| crystal | symmetry | system | method | calculated band gap [eV] |
|---|---|---|---|---|
| Cu2CrS4 | I-42m | at 8 GPa | HSE06 | 1.06 |